Calculated properties

transition-state theory on r²SCAN+rVV10 gives the reaction Si-O + HCl → Si-Cl + H-O of one molecule with one Si-O bond in porous organosilicate glass (SiCOH) with two methyl groups to three Si (modelled as Si27C18O45H54) (at one 1.63 Å bond picked for a low transition state, with the attacked Si bonded to 3 O and 1 C, and the leaving O to 2 Si at an angle of 144° to the bond) (remark: not checked against measurements; the glass is a bond-switching model; rough, as the saddle's unstable mode wasn't resolved; no tunnelling or back reaction) a lg A at 900 °C (prefactor A in s⁻¹, incl. ZPVE contribution) of 11.4.
transition-state theory on r²SCAN+rVV10 gives the reaction Si-O + NH3 → Si-NH2 + H-O of one molecule with one Si-O bond in borophosphosilicate glass with three B and two P to 14 Si (modelled as Si28B6P4O75) (at one 1.61 Å bond picked as typical, with the attacked Si bonded to 4 O, and the leaving O to 2 Si at an angle of 150° to the bond) (remark: not checked against measurements; the glass is a bond-switching model; other bonds change too; includes the molecule's move from another atom, where it may react more easily; no tunnelling or back reaction) a lg A at 25 °C (prefactor A in s⁻¹, incl. ZPVE contribution) of 15.3, an intrinsic rate constant at 400 °C with the molecule in place at the bond (log10 of the value in s⁻¹) of -2.6, a lg A at 400 °C (prefactor A in s⁻¹, incl. ZPVE contribution) of 14.0, an intrinsic rate constant at 900 °C with the molecule in place at the bond (log10 of the value in s⁻¹) of 4.1 and a lg A at 900 °C (prefactor A in s⁻¹, incl. ZPVE contribution) of 13.6.
transition-state theory on r²SCAN+rVV10 gives the reaction Si-O + H2O → Si-OH + H-O of one molecule with one Si-O bond in low-density amorphous SiO2 (single reaction site chosen for low E_TS and low E_product, 1.63 Å bond, first shell of attacked Si: 4 O, of leaving O: 2 Si, θ(Si–O–Si) = 160°) (remark: not checked against measurements; the glass is a bond-switching model; no tunnelling or back reaction) a lg A at 25 °C (prefactor A in s⁻¹, incl. ZPVE contribution) of 14.5, an intrinsic rate constant at 400 °C with the molecule in place at the bond (log10 of the value in s⁻¹) of 5.8, a log₁₀ k_eff (effective rate per bond in s⁻¹, equilibrium with 1 bar gas, 400 °C) of 1.5, a lg A at 400 °C (prefactor A in s⁻¹, incl. ZPVE contribution) of 13.4, an intrinsic rate constant at 900 °C with the molecule in place at the bond (log10 of the value in s⁻¹) of 8.7 and a log₁₀ k_eff (effective rate per bond in s⁻¹, equilibrium with 1 bar gas, 900 °C) of 3.1.
transition-state theory on r²SCAN+rVV10 predicts that the reaction Si-O + HF → Si-F + H-O of one molecule with one Si-O bond in low-k organosilicate glass (SiCOH) with a 1:1 CH3:Si ratio (Si22C22O33H66 supercell) (a single typical 1.62 Å bond between the attacked Si (bound to 3 O, 1 C) and the leaving O (bound to 2 Si, bond angle 150°)) (remark: not checked against measurements; the glass is a bond-switching model; no tunnelling or back reaction) has a lg A at 900 °C (prefactor A in s⁻¹, incl. ZPVE contribution) of 12.2.
transition-state theory on r²SCAN+rVV10 gives the reaction Si-C + H2 → Si-H + H-C of one molecule with one Si-C bond in a-SiCN:H with 39 at.% H (modeled as Si36N22C28H54) (for one 1.89 Å bond chosen to give a low-energy product, with 1 H, 1 N and 2 C around the Si under attack and 1 H plus 3 Si around the leaving C, at 90°, 110° and 146° to the bond) (remark: not checked against measurements; the glass is a bond-switching model; no tunnelling or back reaction) a lg A at 900 °C (prefactor A in s⁻¹, incl. ZPVE contribution) of 8.6.
transition-state theory on r²SCAN+rVV10 predicts that the reaction Si-O + H2 → Si-H + H-O of one molecule with one Si-O bond in fluorinated silica glass (SiOF) at 7 at.% F (simulated as Si36F8O68) (at a typical Si–O–Si linkage of 128°, breaking bond 1.62 Å, target Si bonded to 4 O, leaving O to 2 Si) (remark: not checked against measurements; the glass is a bond-switching model; a higher saddle may lie on the way; no tunnelling or back reaction) has a lg A at 900 °C (prefactor A in s⁻¹, incl. ZPVE contribution) of 8.6.
transition-state theory on r²SCAN+rVV10 predicts that the reaction Ge-O + H2 → Ge-H + H-O of one molecule with one Ge-O bond in amorphous GeO2 (at one 1.77 Å bond picked for a low transition state, with the attacked Ge bonded to 4 O, and the leaving O to 2 Ge at an angle of 116° to the bond) (remark: not checked against measurements; a learned potential made the glass; reducing the cations instead may be far more favourable; no tunnelling or back reaction) has a lg A at 900 °C (prefactor A in s⁻¹, incl. ZPVE contribution) of 9.8.
transition-state theory on r²SCAN+rVV10 predicts that the reaction Si-N + HF → Si-F + H-N of one molecule with one Si-N bond in amorphous Si3N4 network (for one 1.66 Å Si–N bond chosen for its low-energy transition state, attacked Si coordinated by 4 N, leaving N by 3 Si, Si–N–Si angles 113° and 121° to that bond) (remark: not checked against measurements; a learned potential made the glass; the attacked bond doesn't fully break; no tunnelling or back reaction) has a lg A at 900 °C (prefactor A in s⁻¹, incl. ZPVE contribution) of 12.7.
transition-state theory on r²SCAN+rVV10 gives the reaction Si-C + H2O → Si-OH + H-C of one molecule with one Si-C bond in amorphous SiOCN containing 11 atomic percent hydrogen (modeled as Si40O40N18C10H14) (at one 1.98 Å bond picked for a low transition state and for a low product, with the attacked Si bonded to 2 O, 1 N and 1 C, and the leaving C to 2 H and 2 Si at angles of 97°, 109° and 140° to the bond) (remark: not checked against measurements; the glass is a bond-switching model; no tunnelling or back reaction) a lg A at 25 °C (prefactor A in s⁻¹, incl. ZPVE contribution) of 13.7, an intrinsic rate constant at 400 °C with the molecule in place at the bond (log10 of the value in s⁻¹) of 5.0, a log₁₀ k_eff (effective rate per bond in s⁻¹, equilibrium with 1 bar gas, 400 °C) of 1.8, a lg A at 400 °C (prefactor A in s⁻¹, incl. ZPVE contribution) of 13.0, an intrinsic rate constant at 900 °C with the molecule in place at the bond (log10 of the value in s⁻¹) of 8.2 and a log₁₀ k_eff (effective rate per bond in s⁻¹, equilibrium with 1 bar gas, 900 °C) of 3.3.
transition-state theory on r²SCAN+rVV10 predicts that the reaction Si-CH3 + H2 → Si-H + CH4 of one molecule with one Si-CH3 bond in methylated silica glass (SiCOH) with three Si atoms per methyl group (simulation cell Si30C10O55H30) (attack at the Si of one SiO3C1 unit, 1.83 Å bond picked for low final-state energy, leaving C attached to 3 H and 1 Si at 110°, 111° and 112° to this bond) (remark: not checked against measurements; the glass is a bond-switching model; other bonds change too; no tunnelling or back reaction) has a lg A at 25 °C (prefactor A in s⁻¹, incl. ZPVE contribution) of 12.0, an intrinsic rate constant at 400 °C with the molecule in place at the bond (log10 of the value in s⁻¹) of -7.3, a log₁₀ k_eff (effective rate per bond in s⁻¹, equilibrium with 1 bar gas, 400 °C) of -14.8, a lg A at 400 °C (prefactor A in s⁻¹, incl. ZPVE contribution) of 11.7, an intrinsic rate constant at 900 °C with the molecule in place at the bond (log10 of the value in s⁻¹) of 0.6 and a log₁₀ k_eff (effective rate per bond in s⁻¹, equilibrium with 1 bar gas, 900 °C) of -5.8.
transition-state theory on r²SCAN+rVV10 predicts that the reaction Si-N + HF → Si-F + H-N of one molecule with one Si-N bond in amorphous Si2N2O network (one representative 1.75 Å bond, attacked Si coordinated by 1 O and 3 N, leaving N by 3 Si at 87° and 134° to that bond) (remark: not checked against measurements; a learned potential made the glass; other bonds change too; the highest of 3 saddles; no tunnelling or back reaction) has a lg A at 900 °C (prefactor A in s⁻¹, incl. ZPVE contribution) of 12.2.
transition-state theory on r²SCAN+rVV10 predicts that the reaction Si-O + H2O → Si-OH + H-O of one molecule with one Si-O bond in amorphous SiOₓ with x = 1.75 (modelled as Si40O70) (at one 1.64 Å bond picked for a low transition state and for a low product, with the attacked Si bonded to 3 O and 1 Si, and the leaving O to 2 Si at an angle of 139° to the bond) (remark: not checked against measurements; the glass is a bond-switching model; no tunnelling or back reaction) has a lg A at 900 °C (prefactor A in s⁻¹, incl. ZPVE contribution) of 11.5.
transition-state theory on r²SCAN+rVV10 predicts that the reaction Si-N + H2 → Si-H + H-N of one molecule with one Si-N bond in Si44N62H26 model of a-SiN:H with 20% hydrogen content (attack on Si bonded to 4 N, cleaving one typical 1.71 Å bond to N that links 3 Si, at 111° and 131° to that bond) (remark: not checked against measurements; the glass is a bond-switching model; other bonds change too; the highest of 2 saddles; the attacked bond doesn't fully break; no tunnelling or back reaction) has a lg A at 25 °C (prefactor A in s⁻¹, incl. ZPVE contribution) of 11.8, an intrinsic rate constant at 400 °C with the molecule in place at the bond (log10 of the value in s⁻¹) of -3.4, a log₁₀ k_eff (effective rate per bond in s⁻¹, equilibrium with 1 bar gas, 400 °C) of -12.8, a lg A at 400 °C (prefactor A in s⁻¹, incl. ZPVE contribution) of 11.8, an intrinsic rate constant at 900 °C with the molecule in place at the bond (log10 of the value in s⁻¹) of 2.9 and a log₁₀ k_eff (effective rate per bond in s⁻¹, equilibrium with 1 bar gas, 900 °C) of -4.8.
transition-state theory on r²SCAN+rVV10 gives the reaction Si-Si + HCl → Si-Cl + H-Si of one molecule with one Si-Si bond in amorphous Si40C44H60 (SiC:H, [H] = 42 at.%) (one representative bond, r = 2.39 Å, attacked atom Si (neighbors H ×1, C ×2, Si ×1), leaving atom Si (neighbors C ×2, Si ×2, angles to the bond 95°/115°/130°)) (remark: not checked against measurements; the glass is a bond-switching model; the highest of 2 saddles; no tunnelling or back reaction) a lg A at 900 °C (prefactor A in s⁻¹, incl. ZPVE contribution) of 13.0.
transition-state theory on r²SCAN+rVV10 predicts that the reaction Si-N + NH3 → Si-NH2 + H-N of one molecule with one Si-N bond in amorphous Si4O5N2 network (one 1.81 Å Si-N bond singled out for a low TS, attacked Si center bearing 2 O and 2 N, outgoing N attached to 3 Si with its other bonds 86° and 150° from the one that breaks) (remark: not checked against measurements; a learned potential made the glass; other bonds change too; includes the molecule's move from another atom, where it may react more easily; no tunnelling or back reaction) has a lg A at 25 °C (prefactor A in s⁻¹, incl. ZPVE contribution) of 13.3, an intrinsic rate constant at 400 °C with the molecule in place at the bond (log10 of the value in s⁻¹) of 4.6, a lg A at 400 °C (prefactor A in s⁻¹, incl. ZPVE contribution) of 12.9, an intrinsic rate constant at 900 °C with the molecule in place at the bond (log10 of the value in s⁻¹) of 8.0 and a lg A at 900 °C (prefactor A in s⁻¹, incl. ZPVE contribution) of 12.7.
transition-state theory on r²SCAN+rVV10 predicts that the reaction Ta-O + NH3 → Ta-NH2 + H-O of one molecule with one Ta-O bond in amorphous Ta2O5 network (at a typical Ta–O–Ta linkage of 167°, breaking bond 2.02 Å, target Ta bonded to 6 O, leaving O to 2 Ta) (remark: not checked against measurements; a learned potential made the glass; other bonds change too; includes the molecule's move from another atom, where it may react more easily; rough, as the saddle's unstable mode wasn't resolved; the attacked bond doesn't fully break; a higher saddle may lie on the way; no tunnelling or back reaction) has a lg A at 25 °C (prefactor A in s⁻¹, incl. ZPVE contribution) of 13.9, a lg A at 400 °C (prefactor A in s⁻¹, incl. ZPVE contribution) of 13.2 and a lg A at 900 °C (prefactor A in s⁻¹, incl. ZPVE contribution) of 13.0.